First-principles data

At the r2SCAN level, ordered HgS0.5Te0.5 (P-4m2) (-0.5% equibiaxial strain in (001)) shows a (001) out-of-plane strain of 0.734 %.
According to PBE, Fe2Co2N (P4/mmm) (-2.4% equibiaxial strain in (001)) has a (001) out-of-plane strain of 1.606 %.
According to PBE, ordered Ge0.5Si0.5C (P-4m2) (-1.5% equibiaxial strain in (001)) has a (001) out-of-plane strain of 0.981 %.
According to LDA, ordered FeNi2Ge0.5Si0.5 (P4/mmm) (+2% equibiaxial strain in (001)) has a (001) out-of-plane strain of -2.871 %.
At the PBE level, ordered Hf0.5Zr0.5GeO4 (I-4) (-0.8% equibiaxial strain in (001)) shows a (001) out-of-plane strain of 0.681 %.
According to PBE, InBSb2 (P-4m2) (-2% equibiaxial strain in (001)) has a (001) out-of-plane strain of 1.620 %.
According to PBE, KIr4O8 (I4/m) (-3% equibiaxial strain in (001)) has a (001) out-of-plane strain of 1.162 %.
At the PBEsol level, Ba3ZrHf2O9 (P4/mmm) (+0.5% equibiaxial strain in (001)) shows a (001) out-of-plane strain of -0.241 %.
At the PBE level, B3Al2Sb5 (I-4m2) (-1% biaxial strain in the (001) plane) shows a (001) out-of-plane strain of 0.687 %.
According to PBE, NbN (I4_1md) (-2.25% equibiaxial strain in (001)) has a (001) out-of-plane strain of 1.079 %.
At the PBE level, ordered Ba0.5Sr0.5HfO3 (P4/mmm) (+1.6% equibiaxial strain in (001)) shows a (001) out-of-plane strain of -0.720 %.
At the PBEsol level, Pb3ZrTi2O9 (P4mm) (+3% biaxial strain in the (001) plane) shows a (001) out-of-plane strain of -3.974 %.